DFT-LDA predicts that a parallel bilayer of Bi2Se3 on InSe in AbbA CaBcA stacking (sites lettered from the bottom, anions in capitals, strained to a common lattice) (remark: not checked against measurements) has an energy relative to AbbA BcAbC stacking of -3.96 meV per unit cell, a spacing of the atomic planes bounding the van der Waals gap of 2.710 Å, a ΔV (top vacuum − bottom vacuum) of -12.0 mV, a rigid-layer shear (C) mode frequency of 14.0 cm^-1 and an out-of-plane rigid-layer mode frequency of 24.1 cm^-1.